* BiTe (P6$_3$/mmc, #194): PET-OMAD-S (machine-learned potential) total energy with respect to the NaCl-type structure 48.00 meV per atom